Task: estimate the r2SCAN result for a sulfur atom occupying an oxygen lattice site (site 6 of 8) in HfSnGe2O8 (Pm, no. 6) (1 in 32).
Answer: substitution energy 4.2 eV

Q: What does SevenNet-0 (machine-learned potential) give for an indium atom occupying an aluminum lattice site (next to 7 Al and 5 W) in W2MoAl8 (C2/m, no. 12) (1 in 24) (remark: doubtful: it relaxed to a cell whose proportions differ from the given one's by over 8%)?
A: The substitution energy is 1.1 eV.

Task: estimate the HSE06 result for a manganese atom occupying a ruthenium lattice site in RuSn2 (I4/mcm, no. 140) (1 in 8).
Answer: substitution energy -0.1 eV

Task: estimate the HSE06 result for a sulfur atom occupying a selenium lattice site in CrSeI (P2_1/m, no. 11) (1 in 8) (remark: doubtful: it includes the strain energy of another functional's geometry).
Answer: substitution energy -0.2 eV

Q: What does r²SCAN+SOC give for a palladium atom occupying a zirconium lattice site in Zr3O (P6_322, no. 182) (1 in 18)?
A: The substitution energy is 0.5 eV.

Task: estimate the rVV10 result for P substituting for Sb (3-fold site) in Sb2AsSe2 (C2/m) (1 in 12).
Answer: substitution energy 0.5 eV

Q: What does optPBE-vdW give for a cobalt atom occupying an iron lattice site in ScFeSi (P4/nmm, no. 129) (1 in 8) (remark: doubtful: it includes the strain energy of another functional's geometry)?
A: The substitution energy is -0.4 eV.

Task: estimate the PBEsol result for a mercury atom occupying an aluminum lattice site (11-fold site) in delta-Al3Ni2 (1 in 18).
Answer: substitution energy 1.4 eV

Q: What does MACE-MPA-0 (machine-learned potential) give for an yttrium atom occupying a silver lattice site in delafossite AgInO2 (R-3m, no. 166) (1 in 16)?
A: The substitution energy is -4.0 eV.

Q: What does LDA give for Ga substituting for Zr in AlB2-type ZrB2 (P6/mmm) (1 in 8)?
A: The substitution energy is 5.4 eV.

Task: estimate the r2SCAN result for a rhenium atom occupying a molybdenum lattice site in NbMoGe4 (C2/m, no. 12) (1 in 6).
Answer: substitution energy 0.6 eV

Q: What does optPBE-vdW give for an indium atom occupying a zinc lattice site (site 2 of 2) in CdHgZn2Se4 (P1, no. 1) (1 in 8) (remark: doubtful: it includes the strain energy of another functional's geometry)?
A: The substitution energy is 0.7 eV.

Q: What does rMS-RPBEl give for a rhodium atom occupying an indium lattice site in L12 Pt3In (1 in 8) (remark: doubtful: it includes the strain energy of another functional's geometry)?
A: The substitution energy is 2.1 eV.

Task: estimate the BLYP result for C substituting for B in Sc2TiRh5B2 (P4/mbm) (1 in 8) (remark: doubtful: it includes the strain energy of another functional's geometry).
Answer: substitution energy 2.0 eV

Q: What does LDA give for Cr substituting for Ir in CaIrO3 (P6322) (1 in 6) (remark: doubtful: it includes the strain energy of another functional's geometry)?
A: The substitution energy is -4.1 eV.

Q: What does HSE06 give for a magnesium atom occupying a silver lattice site (10-fold site) in Ba5Ag3 (Fmmm, no. 69) (1 in 12)?
A: The substitution energy is 0.2 eV.

Q: What does PBEsol give for a cesium atom occupying a barium lattice site (10-fold site) in Ba4Al5 (P6_3/mmc, no. 194) (1 in 16) (remark: doubtful)?
A: The substitution energy is 0.8 eV.

Task: estimate the PBEsol result for a nitrogen atom occupying a selenium lattice site in Ni3In2Se2 (R-3m, no. 166) (1 in 8).
Answer: substitution energy 1.5 eV

Q: What does r²SCAN+rVV10 give for Au substituting for Pd in YPdGe2 (C2/m) (1 in 8) (remark: doubtful: it includes the strain energy of another functional's geometry)?
A: The substitution energy is 0.9 eV.

Q: What does r²SCAN+rVV10 give for a manganese atom occupying an iron lattice site in V6FeIr (Pm-3, no. 200) (1 in 4)?
A: The substitution energy is -0.1 eV.

Q: What does WC give for La substituting for Y in YAuO2 (P63/mmc) (1 in 8)?
A: The substitution energy is 0.7 eV.

Q: What does r²SCAN+rVV10 give for an iron atom occupying a cobalt lattice site in CoPtPdCu (P4mm, no. 99) (1 in 8) (remark: doubtful: it includes the strain energy of another functional's geometry)?
A: The substitution energy is -0.7 eV.

Task: estimate the PET-OMat-S (machine-learned potential) result for Ag substituting for Pt in BaPtSi3 (I4mm) (1 in 5).
Answer: substitution energy 2.1 eV

Q: What does PET-OMAD-S (machine-learned potential) give for a bismuth atom occupying a zirconium lattice site (6-fold site) in Zr3AlC2 MAX phase (P6_3/mmc, no. 194) (1 in 18)?
A: The substitution energy is 7.0 eV.